Computed values

With DD-r2SCAN, we obtain for the B_Si-O_C associate in 3C-SiC (most favourable atomic arrangement for each defect charge) (remark: not checked against measurements) a lowest principal value of the elastic dipole (positive if it expands the crystal) (charge +1, Fermi level at the valence band top) of -16.4 eV, a middle principal value of the elastic dipole (positive if it expands the crystal) (charge +1, Fermi level at the valence band top) of -16.4 eV and a highest principal value of the elastic dipole (positive if it expands the crystal) (charge +1, Fermi level at the valence band top) of 3.4 eV.

Calculations on the N_O-H_i associate in monoclinic ZrO2 [P21/c] (charge +1, spin 1/2, on the O site with 3 Zr at a mean 2.09 Å, about C1 symmetry, nucleus: H with 1 N at 1.03 Å and 2 Zr at 2.38 to 2.45 Å, part of the defect, 1.03 Å from the atom with the most spin) with r2SCAN on HSE06 geometries (remark: this charge is never the stable one) yield an isotropic ¹H hyperfine coupling a of -46.0 MHz, an axial ¹H hyperfine coupling b (A∥ = a + 2b) of 25.6 MHz and a net spin on the atom (in its Voronoi cell) of 0.039 electrons.